First-principles data

Within r2SCAN+rVV10, a-C72H28 (mass density 2.044 g cm⁻³) (remark: a learned potential made the glass) is found to have a Cahill-Pohl minimum thermal conductivity at 300 K of 1.9 W/(m K), a Cahill-Pohl minimum thermal conductivity at high temperature of 3.4 W/(m K), a longitudinal speed of sound of 10.7 km/s and a transverse speed of sound of 6.01 km/s.
amorphous Sb31As12Se52Te5 was studied in r2SCAN+rVV10 (remark: a learned potential made the glass), where its harmonic heat capacity (100 K) equals 0.201 J/(g K), its harmonic heat capacity (150 K) equals 0.231 J/(g K), its harmonic heat capacity (200 K) equals 0.245 J/(g K), its harmonic heat capacity (250 K) equals 0.251 J/(g K), its harmonic heat capacity (300 K) equals 0.255 J/(g K) and its harmonic heat capacity (400 K) equals 0.259 J/(g K).
Within DFT (r2SCAN), Co32Fe27Mo11B30 amorphous alloy (at.%) (remark: a learned potential made the glass) is found to have a density of 7.945 g/cm³, a mean coordination of 11.913, a mean bond length of 2.425 Å and a formation energy of -0.004 eV/atom.
Within r2SCAN+rVV10, a-Si0.9Y0.1O0.82N0.75 (remark: a learned potential made the glass) is found to have a Cahill-Pohl minimum thermal conductivity at 300 K of 1.3 W/(m K), a Cahill-Pohl minimum thermal conductivity at high temperature of 1.7 W/(m K), a longitudinal speed of sound of 7.62 km/s and a transverse speed of sound of 4.37 km/s.